Simulation summary

Q: What does MACE-MPA-0 (machine-learned potential) give for cubic niobium mononitride (remark: without LO-TO splitting)?
A: The highest Γ-point phonon frequency is 363 cm⁻¹.

Q: What does PET-MAD-S 1.6 (machine-learned potential) give for cubic MgPd (space group #221) (same cell size and shape as MgAu) (remark: without LO-TO splitting)?
A: The highest Γ-point phonon frequency is 187 cm⁻¹.